Calculated properties

Q: What does r2SCAN+rVV10 give for the reaction O-H* + Co(acac)2 → O-Co(acac)* + Hacac (first ligand exchange) on α-cristobalite SiO2(101) with 4.9 single silanols per nm² (1.63 nm² cell)?
A: The zero-point correction to the activation barrier (from the adsorbed state) is -0.06 eV.